First-principles data

[DFT (PBEsol)] cubic InN: formation energy = -0.03 eV/atom; vs measured: InN (P63mc): formation enthalpy -17 kJ/mol
[PET-OMAD-S (machine-learned potential)] Sb4Se3Te3 [C2/m, monoclinic]: formation energy = -0.18 eV/atom
[BLYP] L11 CuNi (remark: doubtful: it includes the strain energy of another functional's geometry): formation energy = 0.07 eV/atom
[DFT-LDA] ZrHfO4 [I41/a, tetragonal] (remark: doubtful: it includes the strain energy of another functional's geometry): formation energy = -3.95 eV/atom
[r2SCAN meta-GGA] Pt4Os [R-3m, rhombohedral] (remark: doubtful: it includes the strain energy of another functional's geometry): formation energy = 0.04 eV/atom
[MACE-MPA-0+D3(BJ) (machine-learned potential)] In2GaP2As [Imm2]: formation energy = -0.24 eV/atom
[r2SCAN meta-GGA] WMoTa2Ti4Si8 [Amm2, orthorhombic]: formation energy = -0.33 eV/atom
[WC] SnO2 [P3221, trigonal] (remark: doubtful: it includes the strain energy of another functional's geometry): formation energy = -1.35 eV/atom; vs measured: SnO2 (rutile, P42/mnm): formation enthalpy -138.8 kcal/mol
[DFT (PBE)] RuCo3 [Pm-3m, cubic]: formation energy = 0.16 eV/atom
[SevenNet-l3i5 (machine-learned potential)] In2SbAs [P-4m2]: formation energy = -0.16 eV/atom
[MACE-MPA-0 (machine-learned potential)] Cu2NiPt [Pmm2, orthorhombic]: formation energy = -0.06 eV/atom
[DFT (PBEsol)] ScBiO3 [R3c, rhombohedral]: formation energy = -2.43 eV/atom
[DFT (PBEsol)] Ag2RbI3 [Cmcm, orthorhombic]: formation energy = -0.79 eV/atom
[PET-OMAD-S (machine-learned potential)] Zn5S2Se2Te [Imm2, orthorhombic]: formation energy = -0.65 eV/atom
[revPBE] InBP2 [R3m, rhombohedral] (remark: doubtful: it includes the strain energy of another functional's geometry): formation energy = 0.14 eV/atom
[DFT (PBEsol)] Li2NbBiO6 [R-3]: formation energy = -1.97 eV/atom
[DFT (PBE)] Al5Sb2P2As [C2, monoclinic]: formation energy = -0.38 eV/atom
[DFT (PBEsol)] TaScLu2O7 [Ama2, orthorhombic]: formation energy = -3.43 eV/atom
[PBE+D3(BJ)] Sb2SeTe2 [Pm], sheet, 1 layer: formation energy = -0.09 eV/atom
[DFT (PBEsol)] GaInS3 [R-3]: formation energy = -0.58 eV/atom
[r2SCAN meta-GGA] AlGaIn2Sb4 [Pmm2, orthorhombic] (remark: doubtful: it includes the strain energy of another functional's geometry): formation energy = -0.24 eV/atom
[SevenNet-l3i5 (machine-learned potential)] Ni5Fe2Mn [Cmmm, orthorhombic]: formation energy = -0.06 eV/atom
[DFT-LDA] Fe3Ni2 [C2/m] (remark: doubtful: it includes the strain energy of another functional's geometry): formation energy = 0.04 eV/atom
[MACE-MPA-0 (machine-learned potential)] YSc2N3 [P-3m1]: formation energy = -1.84 eV/atom
[DFT (PBE)] beta-brass (CuZn) [Pm-3m]: formation energy = -0.08 eV/atom; vs measured: formation enthalpy -23.45 kJ/mol (β′, 298 K)
[MACE-MPA-0 (machine-learned potential)] Sn3S2Se4 [Cm, monoclinic], 2D form, 1-layer-thick film (remark: doubtful: it includes the strain energy of another functional's geometry): formation energy = -0.35 eV/atom
[PBE+D3(BJ)] GaInSeTe [P3m1, trigonal]: formation energy = -0.38 eV/atom
[r2SCAN meta-GGA] RhLaSi3 [I4mm, tetragonal]: formation energy = -0.87 eV/atom
[DFT (PBE)] Sn4SeS3Te4, 2D form: formation energy = -0.20 eV/atom
[DFT (PBE)] SrHg [Pm-3m]: formation energy = -0.55 eV/atom
[DFT-LDA] Ca6As3Br2Cl [P31m, trigonal] (remark: doubtful: it includes the strain energy of another functional's geometry): formation energy = -1.68 eV/atom
[DFT (PBEsol)] Hg3S2Se [I-4m2, tetragonal]: formation energy = -0.18 eV/atom